Calculated properties

Within LDA, an isolated sheet of orthorhombic ordered W$_{0.5}$Mo$_{0.5}$O$_{3}$ (space group Amm2, #38) (1L) (remark: doubtful) is found to have an ionization energy of 8.94 eV.
Within PBE, a (110)-oriented surface of zinc-blende InBi (14.5-Å-thick slab) is found to have a work function of 4.13 eV.